LAK on r²SCAN geometries predicts that an O atom (bonded to 1 In and 2 Ga at 1.82 to 2.29 Å) in a-InGaZnO₄ (cooling rate 3 K/ps) (defect-free, quenched sample 8) (remark: such values missed their lab check; a learned potential made the glass) has a C_Q(¹⁷O) of 4.18 MHz.